compound & space group & system & functional & cell volume per atom [Å³ per atom] \\
\hline
SnSi4C & P3m1 & - & r2SCAN+rVV10 & 18.1 \\
Al2B6P2Sb5As & Cm & - & PET-OMAD-S (machine-learned potential) & 17.9 \\
Pd3S & Cmcm & - & HISS & 15.6 \\
ZnPbH6 & R-3m & - & PBEsol & 8.7 \\
TaGeW2Si2 & Amm2 & - & PBEsol & 14.9 \\
Pd5Co2SiGe3 & P3m1 & - & PBEsol & 14.3 \\
FePS & P21/c & - & HSE06 & 12.7 \\
BaLaAlS4 & P21/m & - & r²SCAN & 26.1 \\
MoPd5 & Cmmm & - & r²SCAN & 14.9 \\
PbHgSTe & R3m & at 0.5 GPa & PBEsol & 26.2 \\
GaAlBSb3 & Cm & - & HSE06 & 25.0 \\
Co3CuInBi & P3m1 & - & PET-OMat-S (machine-learned potential) & 14.7 \\